Computed values

According to SOGGA, a S-for-N substitution in Ti3FeN (Cmcm) (1 in 6) (remark: doubtful: it includes the strain energy of another functional's geometry) has an energy of substitution of 1.87 eV.

At the r2SCAN+rVV10 level, a W-for-Cu substitution in stannite Cu2ZnSnSe4 (1 in 8) (remark: doubtful: it includes the strain energy of another functional's geometry) shows an energy of substitution of 3.46 eV.

At the DFT-HSE06 level, a Zn-for-Pb substitution in alpha-PbO2 (Pbcn) (1 in 8) (remark: doubtful: it includes the strain energy of another functional's geometry) shows an energy of substitution of 3.08 eV.

According to DFT-PBEsol, Li substituting for Mg in MgPt6Pd (Fm-3m) (1 in 4) (remark: doubtful) has an energy of substitution of 0.64 eV.